Simulation summary

r2SCAN meta-GGA predicts that diffusion of S through the fcc Ag lattice (remark: this method missed its lab check) has an excess energy of S on a substitutional site over the most favorable S configuration there of 0.00 eV, an energy difference between the substitutional S–vacancy pair on Ag sites and the most stable state of S there of 0.61 eV and a relative energy of the S interstitial or interstitialcy, referenced to the most stable S state there of 1.46 eV.
DFT (PBEsol) gives grain-boundary diffusion of S along the Σ11 (113)[11̄0] symmetric tilt boundary of fcc Rh (remark: the same calculation in r2SCAN missed its lab check) an excess energy of S on a substitutional site over the most favorable S configuration there of 0.02 eV, an energy difference between the substitutional S–vacancy pair on Rh sites and the most stable state of S there of 0.98 eV and a relative energy of the S interstitial or interstitialcy, referenced to the most stable S state there of 0.00 eV.
RPBE predicts that S diffusion along the coincidence interface of Cu(111) with β-Si3N4(0001) (9:1 supercell match, relative rotation 0°, with the strain (-0.3% and -0.3%) applied to Si₃N₄) (remark: the same calculation in r2SCAN missed its lab check; an idealized interface) has an excess energy of S on a substitutional site over the most favorable S configuration there of 0.00 eV, an energy difference between the substitutional S–vacancy pair on Cu sites and the most stable state of S there of 0.10 eV and a relative energy of the S interstitial or interstitialcy, referenced to the most stable S state there of 0.20 eV.